DFT results

Calculations on a bilayer of α-In2Se3-type In2S3 (fourfold side up) on α-In2Se3-type In2S3 (fourfold side down) midway between AbBcA BaCcB and AbBcA CbAaC stacking (+4% equibiaxial strain, bottom-up stacking notation, uppercase anions) with r²SCAN+rVV10 (remark: not checked against measurements) yield a relative energy ΔE (reference: AbBcA BaCcB stacking) of 30.05 meV per unit cell and a perpendicular distance between facing atomic planes of neighbouring layers of 3.051 Å. With ωB97M-V/SMD//B3LYP-D4, we obtain for the fourth transition state in the aqueous cleavage of the Si-Si bond of SiH2(OH)-SiH3 (a cluster model of silicon) by HF2⁻ with NH4⁺ (3 further explicit waters, etchant at 1 mol/L, its parts already together, associative path; at this point: H transfer) an IAO net charge q(Si) of the central atom of 1.44 e and an IAO charge on the leaving Si of -0.08 e. Calculations on hexagonal ZnO (P63mc) in which Ti substitutes for 1.39% of the Zn (dopant concentration 5.9×10²⁰ cm⁻³) (without spin-orbit coupling, periodic arrangement of neutral dopant atoms, undoped bulk r2SCAN cell dimensions) with DFT (r2SCAN) (remark: the same calculation in HSE06 missed its lab check; the Fermi level is uncertain) yield an EF relative to the VB edge of 2.412 eV and an optical band gap widening of 1.317 eV. Calculations on the reaction Si* + NbF5(g) → [1 Nb in Si's place, with 1 F adsorbed]* + SiF4(g) at a top Si atom (originally bonded to 4 O) on amorphous SiO2 with a free OH coverage of 1.4 per nm² (1.45 nm² surface cell) with ωB97M-V//r²SCAN+rVV10 (remark: not checked against measurements; a state may be metastable; another Si also takes a fifth neighbour, which the equation doesn't show; one patch of a glass that a learned potential made; the site is in a strained three-membered ring; the surface is metastable, as it has a lower form) yield a reaction energy of the conversion of -1.15 eV.